| formula | space group | method | result |
|---|---|---|---|
| tetragonal potassium tetraiodopalladate | P4/mmm, no. 123 | r2SCAN | electronic permittivity 3.58 |
| orthorhombic Pb3O2Br2 | Pnma, no. 62 | r2SCAN+rVV10 | mean electron effective mass 0.48 electron masses |
| NaAlSeS | Cc | r2SCAN, of the electrons alone, at long wavelengths | birefringence 0.051; refractive index 2.024 |
| monoclinic antimony oxysulfide | P21/m, no. 11 | r2SCAN+D4 | net magnetic moment 0.00 μB per atom |
| hexagonal CaInGa | P63mc, no. 186 | r2SCAN | formation energy -0.58 eV per atom |
| tetragonal Ti3Fe4Os2Si3 | I4/mmm, no. 139 | r2SCAN | formation energy -0.56 eV per atom |
| PtGeS | P213 | r2SCAN, of the electrons alone | refractive index 4.093; birefringence 0.000 |
| orthorhombic ordered Ga0.5Al1.5O3 | Pna21, no. 33 | r2SCAN | density 4.41 g/cm³; energy above competing phases 23 meV/atom; cohesive energy 6.05 eV/atom |
| TaVP | Pnma | r2SCAN | share of sunlight that a flat surface absorbs 39 %; plasmonic quality −ε1/ε2 at 450 nm 0.00; reflectance at 450 nm 51 %; contrast of the reflectance between polarisations at 450 nm 6 points |
| cubic LiNi2Si | Fm-3m, no. 225 | PBEsol | resistivity at 300 K 6.0 μΩ cm |
| glaserite-type rubidium lutetium double phosphate | - | r2SCAN | electronic permittivity 2.67; lowest optical vibration at Γ -23 cm⁻¹; highest vibration at Γ, with the longitudinal shift 1162 cm⁻¹ |
| tetragonal RaZnPF | P4/nmm, no. 129 | r2SCAN | net magnetic moment 0.00 μB per atom |